First-principles data

Within r2SCAN, interstitial H near the interface of amorphous HfO2 on amorphous In2O3 (0.6 Å into the amorphous In2O3 from interface 1, bonded to 1 O at charge +1, bonded to 2 Hf + 1 In at charge -1) (remark: one site in one model; a metastable level in HSE06; the same calculation in HSE06 missed its lab check) is found to have a transition level above valence band of amorphous In2O3 (0/-1) of 0.56 eV.